Ag4Ga3 (I4mm) was studied in DFT (r2SCAN), where its formation energy equals 0.1 eV/atom.
TaMo3S7Te (P3m1) was studied in rev-vdW-DF2, where its volume equals 19 Å³/atom.
Within SCAN+rVV10, Ga2TeSe4 (I4/m) (-1% uniaxial strain along [001]) is found to have a volume of 26 Å³/atom.
Within hybrid DFT (HSE06), BaSrY2O5 (P-1) is found to have a theoretical band gap of 4.6 eV.
Within DFT-LDA, MnNiCd6 (I4/mmm) (at 12 GPa) is found to have a magnetic moment of 0.0 μB/atom.
SrPtGe3 (I4mm) (-1.5% biaxial strain in the (001) plane) was studied in rev-vdW-DF2, where its density of states within about 0.2 eV of the Fermi level equals 0.336 states/eV per atom, its energy relative to the unstrained cell equals 3.427 meV/atom and its mean in-plane stress, positive in tension equals -1.658 GPa.
Nb10Pb7 (P-31m) was studied in DFT (r2SCAN), where its lattice constant a equals 8.275 Å, its lattice constant c equals 6.078 Å, its density equals 10.96 g/cm³, its mean distance to the nearest neighbour equals 2.865 Å, its shortest distance from Pb to its first shell of neighbours equals 2.835 Å and its longest distance from Pb to its first shell of neighbours equals 3.742 Å.
Within MACE-MPA-0 (machine-learned potential), SrZn4Ge3 (P4/mmm) is found to have a formation energy of -0.2 eV/atom.
Within PET-OMat-S (machine-learned potential), Co5NiCu (I4mm) is found to have a formation energy of 0.1 eV/atom.
Within TM, Sr6Al2O (Fm-3m) (on the lattice of Sr6In2O) is found to have a density of states within about 0.2 eV of the Fermi level of 1.232 states/eV per atom.
Zr3PdNi3P4 (Pm) was studied in DFT (r2SCAN), where its density equals 6.741 g/cm³, its mean distance to the nearest neighbour equals 2.398 Å, its lattice constant a equals 6.375 Å, its lattice constant b equals 3.744 Å, its lattice constant c equals 7.025 Å and its β of the conventional cell equals 92.32 °.
C4Se6 (P21/c) (at 4 GPa) was studied in SG4, where its theoretical smallest direct gap equals 0.893 eV.